Calculated properties

At the LDA level, Bh CoPt in #187 (under 4 GPa) shows a magnetic moment of 1.08 μB per atom. Experiment gives CoPt (tetragonal, P4/mmm) at ambient pressure a saturation moment per atom of 1.18 μB (low temperature).
At the PBE level, HfNb2N3 in P2/m shows a formation enthalpy of -1.26 eV atom⁻¹.
At the PBE level, Ti2AlCu in #99 shows a density of states within about 0.2 eV of the Fermi energy of 0.777 states/eV per atom and a mean Fermi velocity ⟨v_F⟩ of 2.550 10⁵ m/s.
At the LDA level, TaTiRu2Co2 in #44 (-1.5% (010) biaxial strain) shows a density of states within about 0.2 eV of the Fermi energy of 1.215 states/eV per atom.